NbSn2 (#180)
functional: r²SCAN
magnetic moment: 0.00 μB/atom

LuO9Ta3 (#4)
functional: r²SCAN
magnetic moment: 0.00 μB/atom

AsInTe3 (#160)
functional: r2SCAN+rVV10
magnetic moment: 0.00 μB/atom

Ge2Mn2Pr (#139)
functional: r²SCAN
remark: 4f moments left out
magnetic moment: 0.00 μB/atom
observed: saturation moment per atom 0.78 μB (ThCr2Si2 type, powder, 4.2 K, at 20 kOe, Faraday method)

RuZr63 (#229)
functional: r²SCAN
remark: the magnetic order is undecided
magnetic moment: 0.02 μB/atom

As4CdGa4S (#160)
functional: r²SCAN
magnetic moment: 0.00 μB/atom

C3Mo2Ti2 (#166)
functional: r²SCAN
magnetic moment: 0.00 μB/atom

GeLa2Pt3 (#25)
functional: r2SCAN+rVV10
magnetic moment: 0.00 μB/atom

NiO6SrTe (#149)
functional: r2SCAN+U
remark: the magnetic order is undecided
magnetic moment: 0.00 μB/atom

Ag2Al3Sr (#191)
functional: r²SCAN
magnetic moment: 0.00 μB/atom

ordered Sn0.4Ge0.6Te (#160)
functional: r2SCAN+rVV10
magnetic moment: 0.00 μB/atom

Mn2O16Ta4Zn3 (#1)
functional: r²SCAN
magnetic moment: 0.00 μB/atom

HfNW2 (#129)
functional: r²SCAN
magnetic moment: 0.00 μB/atom

Ti6ON2 (Pnnm)
functional: r²SCAN
magnetic moment: 0.00 μB/atom

TlTiTaO5 (Pnma)
functional: HSE06
magnetic moment: 0.00 μB/atom

PaCoAs (P3m1)
functional: r²SCAN
magnetic moment: 0.00 μB/atom